Simulation summary

Task: estimate the TASK result for interstitial H near the Si0.5Ge0.5/Si(001) interface, with the Si0.5Ge0.5 pseudomorphic (4.2 Å into the Si0.5Ge0.5 from interface 1, 2 Si neighbours at charge +1, 1 Si at charge -1) (remark: one site in one model; a metastable level in HSE06; the same calculation in HSE06 missed its lab check).
Answer: transition level above valence band of Si0.5Ge0.5 (+1/0) 0.30 eV